[transition-state theory on rev-vdW-DF2//r2SCAN+rVV10] amorphous SiO2 with 4.1 OH per nm², reaction [C2H3O2]* + MoF6 → F* + [C2H3O2]MoF5 at a full inhibitor layer of acetic acid (bound by AcOH + OH* → C2H3O2* + H2O; 3.4 per nm²), less one molecule per cell,, 1.45 nm² cell, gas at 10 Pa (remark: not checked against measurements; from a constrained structure, not a true saddle; one patch of a glass that a learned potential made; the slab has a lower form; with estimated vibrations): log10 of the site-normalized net reaction rate in s⁻¹ at 250 °C, with competing channels neglected = -7.1, log10 of the site-normalized net reaction rate in s⁻¹ at 400 °C, with competing channels neglected = -5.5, log10 of the site-normalized net reaction rate in s⁻¹ at 550 °C, with competing channels neglected = -4.5
[transition-state theory on r2SCAN+rVV10] bare (110) face of tungsten, reaction [C2H3O2]* + HfCp2Me2 → Me* + [C2H3O2]Hf(C5H5)2Me* (HfCp2Me2 = bis(cyclopentadienyl)dimethylhafnium) at a full inhibitor layer of acetic acid (bound by AcOH → C2H3O2* + ½ H2; 7.4 per nm²), 1.48 nm² slab cell, gas phase at 10 Pa (remark: not checked against measurements; from a constrained structure, not a true saddle; the final products' energy is unknown; with estimated vibrations): log10 of the site-normalized net reaction rate in s⁻¹ at 150 °C, with competing channels neglected = -81.5, log10 of the site-normalized net reaction rate in s⁻¹ at 250 °C, with competing channels neglected = -66.6, log10 of the site-normalized net reaction rate in s⁻¹ at 350 °C, with competing channels neglected = -56.6